Computed values

Within HSE (33% exact exchange) defect energies in mass action, a crystal of SnS with lithium doping of 10^20.2 per cm³, thermally annealed at 275 °C following 600 °C growth at anion share 1 under hydrogen at 10^−2.5 bar (remark: hydrogen from H2 or its compound with the anion, whichever gives it the lower chemical potential) is found to have a log10 of the free hole concentration p in cm⁻³ of 20.20, a log₁₀ of the solute saturation concentration in cm⁻³ of 20.18 and a supersaturation in energy terms of 0.00677 eV.

Within r2SCAN+rVV10, LiMgCl3 [No. 12] is found to have a formation energy of -2.15 eV/atom.

Within r²SCAN, YRu2 [No. 227] is found to have a formation energy of -0.29 eV/atom.

Within PBE, Ba2PtAu [No. 38] is found to have a formation energy of -0.76 eV/atom.

PdBi2 [No. 139] (compare: structure) was studied in PBE against the same structure, where its GGA-PBE energy difference, this structure minus the lower one in the trial report equals 51 meV atom⁻¹.

BP, doped with 10^17.4 cm⁻³ Be, grown at 1100 °C with anion share 0.8 was studied in VASP (PBEsol with hybrid band edges), where its log10 of the free hole concentration p in cm⁻³ equals 17.28, its acceptor transition level relative to the VBM equals 0.0792 eV, its log₁₀ of the solute saturation concentration in cm⁻³ equals 18.54 and its supersaturation in energy terms equals -0.501 eV.

Within r²SCAN, HgAlP3O9 [No. 188] is found to have a net magnetization of 0.00 μB per atom.

Within r2SCAN+rVV10, LuSeF [No. 59] is found to have a formation energy of -2.98 eV/atom.